Computed values

We ran r²SCAN on Ba2V3O9 (#4) (+1% biaxial strain in the (001) plane, other dimensions held) (remark: without LO-TO splitting) and found that its highest phonon wavenumber at q = 0 (without LO–TO splitting) is 948 1/cm.